{"compound": "2D heterostructure GeH/GaSe", "method": "r2SCAN+rVV10", "binding energy [meV/Å²]": 8.20, "spacing [Å]": 2.77, "interface dipole [eV]": 0.0171}
{"compound": "Ag (111) coating on Li-terminated LiAlO₂ (101)", "method": "r2SCAN+rVV10", "spacing [Å]": 2.06}
{"compound": "Pbam Bi₂Al₄O₉ (001)/Pm3̄m SrTiO₃ (100) interface, fit 2", "method": "r2SCAN+rVV10 with HSE06 band edges", "valence offset (film less substrate) [eV]": 0.0748, "conduction offset (film less substrate) [eV]": 0.599}
{"compound": "La2AlGe6", "space_group": "Amm2", "system": "no spin", "method": "r²SCAN", "density [g/cm³]": 6.02, "cohesive energy [eV/atom]": 4.25, "states at Fermi level [per eV per atom]": 0.375}
{"compound": "Pbca HfO₂ (011)/I4̄2d CuAlS₂ (101) interface", "method": "r2SCAN+rVV10", "work of separation [J/m²]": 1.90, "shortest distance across [Å]": 1.84, "interface dipole [eV]": -2.19}
{"compound": "AlₓGa₁₋ₓSb (x = 0.3125)–In₀.₈₇₅Ga₀.₁₂₅As₀.₈₇₅Sb₀.₁₂₅ heterointerface on a (001) GaSb substrate", "method": "HSE06 + SOC", "electron barrier from the first layer into the second [eV]": -1.17, "hole barrier from the first layer into the second [eV]": 0.330, "theoretical first layer's gap [eV]": 0.984, "theoretical second layer's gap [eV]": 0.143}
{"compound": "Pm3̄m LaSn₃ (100)/Cmcm CaTi₂O₄ (001) interface", "method": "r2SCAN+rVV10", "work of separation [J/m²]": 1.73, "shortest distance across [Å]": 2.33, "contact potential [eV]": 0.516}
{"compound": "I-42d CuGaSe2(110) on Fd-3m La2Hf2O7(110)", "method": "r2SCAN+rVV10 with HSE06 band edges", "valence offset (film less substrate) [eV]": 2.57, "conduction offset (film less substrate) [eV]": -1.97}